Calculated properties

Calculations on I substituting for Se (next to 6 Bi) in Bi5SbSe2Te7 [P1] (1 in 4) with rVV10 yield a calculated energy of the lowest unoccupied state relative to the highest occupied state of 0.000 eV. Calculations on the (1 1 0) facet of MoPdTiZr [No. 216] (6.8 Å film) with DFT-HSE06 yield a calculated electronic band gap of 0.00 eV. Calculations on Ga substituting for Cd (site 1 of 8) in Cd4S3Se [R3m] (1 in 24) with rev-vdW-DF2 yield a calculated energy of the lowest unoccupied state relative to the highest occupied state of 0.000 eV. With HSE12s, we obtain for F3Fe [No. 141] a calculated largest gap near E_F of 6.228 eV, a calculated energy of the lowest unoccupied state relative to the highest occupied state of 6.228 eV and a largest on-site spin moment of 4.368 Bohr magnetons. Experiment gives F3Fe (pyrochlore, Fd-3m) an ordered moment of 3.32 μB (for Fe, neutron diffraction).